Computed values

dissociation of adsorbed SiHF<sub>3</sub> into adsorbed SiHF<sub>2</sub> and adsorbed F on the Ru/Si-terminated (110) surface of CsCl-type RuSi
functional: r2SCAN+rVV10//rev-vdW-DF2
remark: the same calculation in rev-vdW-DF2 missed its lab check; the barrier may be too low, as DFT didn't follow the whole path; it probably has a faster way to split; DFT didn't follow the whole path
transition-state energy referenced to the vapor-phase reactant: 0.75 eV

gaseous Ti(iPr)(OMe)3⁻, doublet, anion of: isopropyltrimethoxotitanium
functional: ωB97X-D3(BJ)
minimum Hirshfeld α − β electron population of a single OMe ligand: 0.01
maximum spin population on one MeO ligand (Hirshfeld): 0.04

Ti<sub>2</sub>P (P-62m, no. 189), structure optimized with r2SCAN
functional: PBEsol + Boltzmann transport with a constant mean free path
remark: not checked against measurements
three-axis average of the transverse orbital MR at a field-mean free path product of 100 T nm: 1.7 %
three-axis average of the transverse orbital MR at a field-mean free path product of 1000 T nm: 54 %
longitudinal orbital magnetoresistance Δρ/ρ at Bℓ = 100 T nm, averaged over three axes: 0.79 %
longitudinal orbital magnetoresistance Δρ/ρ at Bℓ = 1000 T nm, averaged over three axes: 17 %

MoO<sub>2</sub>Cl<sub>2</sub> adsorption complex on Si<sub>0.5</sub>Ge<sub>0.5</sub>(100)-(2x1) at an hydrogen coverage of one atom per dimer atom, intact molecule, surface coverage 0.82 nm^-2
functional: rev-vdW-DF2//r2SCAN+rVV10
remark: not checked against measurements; one random arrangement of the alloy; at best metastable, as a reacted form is lower in r2SCAN+rVV10
adsorption energy (negative if bound): -0.39 eV

gas-phase dissociative electron attachment e⁻ + GeCl(OEt) → Ge(OEt) + Cl⁻
functional: r2SCAN-D4//ωB97X-D3(BJ)
remark: not checked against measurements
minimum energy thermochemically required for the reaction at 0 K: 0.76 eV

*RuCl2(CO) → *RuCl(CO) + *Cl over Ru(0001)
functional: RPBE//rev-vdW-DF2
remark: the saddle is mainly another motion than the bond's breaking
activation barrier relative to the adsorbed reactant: 0.08 eV

gas-phase ion-pair formation e⁻ + Ga(EtCp)Me2 → Ga(EtCp)Me⁺ + CH3⁻ + e⁻
functional: ωB97M-V//ωB97X-D3(BJ)
remark: not checked against measurements
minimum energy thermochemically required for the reaction at 0 K: 8.24 eV

perovskite SrTiO<sub>3</sub>:Zr (1 Zr_Ti per 8 f.u.), stress-free, space group R3
functional: HSE06 on r2SCAN+rVV10 geometries
remark: not checked against measurements
calculated bandgap: 3.77 eV

an O vacancy near the interface of SiO2 on Si3N4, 4.1 Å into the amorphous SiO2 from interface 2, at a site bonded to 2 Si
functional: DFT-r2SCAN
remark: one site in one model; shallow levels aren't counted; includes a wider rearrangement of the stack
stable charge state q at E<sub>F</sub> = E<sub>V</sub> (amorphous Si<sub>3</sub>N<sub>4</sub>): 2 e
defect charge state with the Fermi level at the conduction band edge of amorphous Si<sub>3</sub>N<sub>4</sub>: -2 e

H/Si(001)-(2×1) (fully covered apart from the reacting sites), band of the Ge-H stretch of GeH bonded to Ge and two Si (2 modes per cell) at the reacting site after the step Cl* + H* → HCl(g) (with one atom from each of two neighbouring top atoms that aren't dimerised (GeH-Cl and GeH-H); each site atom also has an outer H), cell area 2.4 nm²
functional: DFT-PBEsol
remark: not checked against measurements; the product may have lower forms
infrared intensity per cell for polarization perpendicular to the surface: 41 km/mol

SiHF<sub>3</sub> on the Si/Ti-terminated C54 TiSi<sub>2</sub>(131) surface (a < b < c setting)
functional: detailed balance with unit sticking on rev-vdW-DF2
remark: this method missed its lab check on binding energies; some starts fell apart, so it may be short-lived
common logarithm of the desorption rate coefficient k<sub>des</sub> in s⁻¹ at 200 °C: 3.4
common logarithm of the desorption rate coefficient k<sub>des</sub> in s⁻¹ at 300 °C: 5.7
common logarithm of the desorption rate coefficient k<sub>des</sub> in s⁻¹ at 400 °C: 7.2

Sr-doped polar orthorhombic HfO<sub>2</sub> (Pca2₁) with Sr on 3.12% of cation sites and charge-compensating vacancies on 1.56% of O sites, in-plane lattice fixed to the polar phase's (111) plane at 0% biaxial strain, most stable orientation of this phase, one Hf<sub>31</sub>SrO<sub>63</sub> special quasirandom structure
functional: DFT-r2SCAN
remark: not checked against measurements
min(a<sub>pc</sub>, b<sub>pc</sub>, c<sub>pc</sub>): 5.036 Å
median of the three pseudocubic lattice parameters: 5.082 Å
longest pseudocubic lattice parameter: 5.259 Å

monoclinic P21/c Hf<sub>0.5</sub>Zr<sub>0.5</sub>O<sub>2</sub> with 6.25% cation-site Al doping and 1.56% of O sites vacant for charge compensation, in-plane lattice fixed to the polar phase's (001) plane at +1% biaxial strain, most stable orientation of this phase, one Hf<sub>15</sub>Zr<sub>15</sub>Al<sub>2</sub>O<sub>63</sub> special quasirandom structure
functional: DFT (LDA)
remark: not checked against measurements
tr(ε^S)/3 (static, relative): 17.8
ε<sub>r</sub>,⊥ (static, clamped), long axis and twofold axis in the film's plane: 20.5
one third of the trace of the optical dielectric tensor: 5.01
smallest principal component of the clamped static dielectric tensor: 15.0
middle principal static relative permittivity at fixed strain: 17.9
greatest principal value of the static relative permittivity tensor at zero strain change: 20.6

[Zr(C<sub>5</sub>H<sub>7</sub>O<sub>2</sub>)(OH)(H<sub>2</sub>O)<sub>4</sub>]²⁺ dissolved in water, pentagonal bipyramidal, singlet, ligand bound by 2 carbonyl O; ligand, in any protonation state: acetylacetonate
functional: B3LYP-D4/C-PCM with 12 explicit outer waters
mean bond length from Zr to the ligand's carbonyl O: 2.138 Å
mean zirconium–oxygen distance for coordinated OH⁻: 1.995 Å
⟨r(Zr–OH2)⟩: 2.243 Å
hydrogen-bond number N<sub>HB</sub> (donor: solute, acceptor: outer waters): 8
H-bond count with outer waters (solute as acceptor): 1

aqueous conversion of [Hf(NH3)(OH)2(H2O)5]²⁺ (dodecahedral, singlet) to [Hf(NH3)(OH)2(H2O)4]²⁺ (capped trigonal prismatic, singlet), water gained or lost referenced to the liquid
functional: ωB97M-V/SMD//B3LYP-D4 with 12 explicit outer waters and a learned potential's vibrations
remark: not checked against measurements; unsure by about 10 kJ/mol
standard-state Gibbs free energy change (25 °C): 19.0 kJ mol⁻¹

(101) surface of α-cristobalite SiO<sub>2</sub> with a single-silanol density of 4.9 nm⁻², etch step (*O)3SiF + SF4(g) → (*O)2SiF2 + *OSF3 (SF4 breaking the Si-O back bond), 1.63 nm² surface cell
functional: r2SCAN+rVV10
shift in the cell's outward dipole moment in the adsorbed-product state, referenced to the surface before the step: -0.12 e Å